DFT results

formula  symmetry  system  theory  remark  result
O-vacancy defect in an a-In-Al-O film composition of In:Al = 2:1 (atomic)  -  mean across sites  HISS  a learned potential made the glass; not checked against measurements; leaves out sites that trap nothing, so probably too deep for the whole film; some of its traps are shallow in r2SCAN, and may ionise in a larger cell  transition level below conduction band (+2/0) 0.04 eV; transition level below conduction band (+2/0, after any downhill hop at each charge) -0.03 eV; transition level below conduction band (+2/0, with both charges kept at one site) 0.40 eV
glassy In2O3  -  O atom (bonded to 4 In; 3.36 Å from the defect) at an O vacancy (charge 0; the missing O was bonded to 4 In; nearest metals In at 2.0 Å, In at 2.1 Å, In at 2.3 Å, In at 2.8 Å and In at 3.4 Å)  HSE06 on r2SCAN geometries  such values missed their lab check; a learned potential made the glass; the structure isn't a minimum in HSE06; it may ionize in a larger cell  quadrupole coupling C_Q of ¹⁷O -1.52 MHz
a-In–Ga–Zn–O with cation ratio In:Ga:Zn = 3:2:1  -  O atom (neighbours Ga at 1.86 Å (which has 4 O), Zn at 1.92 Å (4 O), In at 2.15 Å (5 O); 2.91 Å from the defect) at an O vacancy (charge 0; the missing O was bonded to 3 In; nearest metals In at 1.7 Å, In at 2.0 Å, In at 2.3 Å, Ga at 3.0 Å and Ga at 3.5 Å), 1 eV broadening, energies calibrated against the measured ZnO peak  r2SCAN with a full core hole  not checked against measurements; a learned potential made the glass  peak cross-section of the O K-edge absorption (1st of 2 peaks) 1.16 Mb; peak cross-section of the O K-edge absorption (2nd of 2 peaks) 0.47 Mb
3C-SiC  F-43m  Au on Si's site, 3C polytype, charge +2, spin 1/2, about C3v symmetry, nucleus: Au with 4 C at 2.09 to 2.10 Å, part of the defect, 2.1 Å from the atom with the most spin  PBEsol on HSE06 geometries  -  net spin on the atom (in its Voronoi cell) 0.170 electrons